{"compound": "Ca2AlTaO6", "space_group": "P4/mmm", "method": "PBEsol", "remark": "doubtful", "electron band mass [mₑ]": 0.39}
{"compound": "hexagonal close-packed palladium", "method": "LDA", "DOS within ~0.2 eV of E_F [states/eV per atom]": 2.247}